Simulation summary

When O-site H (H_O) in an amorphous InGaZnO4 model cooled at 270 K/ps (total charge +1, r(Ga–H) = 1.60 Å, r(H···O) = 2.54 Å to the nearest O) is calculated with r²SCAN (remark: a learned potential made the glass; this method's wavenumbers just missed their lab check), the ω_max of H (harmonic) is 1745 1/cm and the net charge on H by Bader partitioning is -0.45 e.

We ran r²SCAN on an O vacancy holding one H in amorphous Ga-Zn oxide (Ga:Zn = 1:1) (charge -1, with H bonded to Ga at 1.65 Å, Zn at 1.84 Å, and 2.63 Å from the nearest O) (remark: a learned potential made the glass; this method's wavenumbers just missed their lab check) and found that its ω_max of H (harmonic) is 1578 1/cm and its net charge on H by Bader partitioning is -0.50 e.

When H_O in a-InGaO (In:Ga = 1:1) (q = -1, d(H–Ga) = 1.54 Å, d(H–In) = 2.02 Å, d_min(H···O) = 2.27 Å) is calculated with r²SCAN (remark: a learned potential made the glass; this method's wavenumbers just missed their lab check), the ω_max of H (harmonic) is 2046 1/cm and the net charge on H by Bader partitioning is -0.43 e.

We ran r²SCAN on one H trapped in an O vacancy in amorphous Ga2O3 (total charge +1, r(H–Ga)₁ = 1.78 Å, r(H–Ga)₂ = 1.78 Å, r(H···O) = 2.57 Å to the nearest O) (remark: a learned potential made the glass; this method's wavenumbers just missed their lab check) and found that its ω_max of H (harmonic) is 1468 1/cm and its net charge on H by Bader partitioning is -0.50 e.

We ran r²SCAN on an O vacancy holding one H in amorphous In-Ga-Zn oxide (In:Ga:Zn = 5:1:6) (charge +1, with H bonded to In at 1.73 Å, In at 2.20 Å, and 2.39 Å from the nearest O) (remark: a learned potential made the glass; this method's wavenumbers just missed their lab check) and found that its ω_max of H (harmonic) is 1774 1/cm and its net charge on H by Bader partitioning is -0.39 e.